Calculated properties

Within PBEsol, Ag4In2SbAsSe8 (Cm, monoclinic) is found to have an energy of mixing from Ag2InSbSe4 and Ag2InAsSe4 in the Aem2 structure of 1.288 meV/atom.